DFT results

formula & symmetry & system & theory & remark & a$_{iso}$(²⁷Al) [MHz] & ²⁷Al anisotropic hyperfine constant b (A∥ = a + 2b) [MHz] \\
\hline
wurtzite AlN & - & technetium substitutional on aluminum, charge +2, spin 1, about C3v symmetry, nucleus: Al with 4 N at 1.86 to 1.96 Å, 3.18 Å from the atom with the most spin, mean of 6 alike & DD-PBE0 on HSE06 geometries & the isotropic part lacks core polarization & 8.53 & 1.26 \\
θ-Al2O3 & C2/m & Hf on Al's site next to a vacancy of Al, charge 0, spin 1, on the Al site with 4 O at a mean 1.77 Å and the Al site with 4 O at a mean 1.77 Å, about Cs symmetry, nucleus: Al with 4 O at 1.75 to 1.79 Å, 3.17 Å from the atom with the most spin, mean of 2 alike & DD-PBE0 on HSE06 geometries & the ground state is unsure; the isotropic part lacks core polarization & -1.56 & 0.25 \\